Within DFT (r2SCAN), 1T-NbTe2 (space group P-3m1) is found to have an rms electron velocity at the Fermi level of 4.68 10⁵ m/s and an in-plane ⟨ω_p⟩ (r2SCAN) of 4.24 eV.
Within DFT (r2SCAN), Ta2Te3 (space group C2/m) is found to have an rms electron velocity at the Fermi level of 2.61 10⁵ m/s and a difference between the maximum and minimum plasma frequencies (r2SCAN) of 0.69 eV.
Ba3Sr2Ge3 (space group Cmcm) was studied in DFT (r2SCAN), where its rms electron velocity at the Fermi level equals 2.01 10⁵ m/s.
Within DFT (r2SCAN), Y4Ru2Te3 (space group C2/m) is found to have an rms electron velocity at the Fermi level of 4.19 10⁵ m/s and a plasma frequency anisotropy ω_p,mid/ω_p,min of 3.0.
Mn3Pd3Ge2As (space group P-62m) was studied in DFT (r2SCAN), where its rms electron velocity at the Fermi level equals 4.18 10⁵ m/s and its difference in squared plasma frequency (majority spin minus minority spin) equals 9.1 eV².
Within DFT (r2SCAN), manganese phosphide (space group P6_3/mmc) is found to have an rms electron velocity at the Fermi level of 2.84 10⁵ m/s.
YIr (space group Pnma) was studied in DFT (r2SCAN), where its rms electron velocity at the Fermi level equals 3.69 10⁵ m/s.
Ba3Ni4P4H2 (space group P4mm) was studied in DFT (r2SCAN), where its rms electron velocity at the Fermi level equals 4.48 10⁵ m/s and its plasma frequency anisotropy ω_p,mid/ω_p,min equals 15.7.
V2FeH2 (space group I4/mmm) was studied in DFT (r2SCAN), where its rms electron velocity at the Fermi level equals 2.20 10⁵ m/s.
AcPaPt2P2 (space group P-3m1) was studied in DFT (r2SCAN), where its rms electron velocity at the Fermi level equals 2.58 10⁵ m/s.
Ca5Sn3 (space group I4/mcm) was studied in DFT (r2SCAN), where its rms electron velocity at the Fermi level equals 2.16 10⁵ m/s and its plasma frequency anisotropy ω_p,mid/ω_p,min equals 1.0.
Within DFT (r2SCAN), Nb6Cu4Ga3 (space group P2_12_12_1) is found to have an rms electron velocity at the Fermi level of 1.18 10⁵ m/s.
Within DFT (r2SCAN), V3B4 (space group Immm) is found to have an rms electron velocity at the Fermi level of 4.51 10⁵ m/s.
Within DFT (r2SCAN), Sc6RhTe2 (space group P-62m) is found to have an rms electron velocity at the Fermi level of 1.96 10⁵ m/s and an anisotropy ratio of the plasma frequency (max/min) of 1.89.
La2V2C3 (space group C2/m) was studied in DFT (r2SCAN), where its rms electron velocity at the Fermi level equals 2.28 10⁵ m/s.
TaSn2 (space group Fddd) was studied in DFT (r2SCAN), where its rms electron velocity at the Fermi level equals 4.57 10⁵ m/s.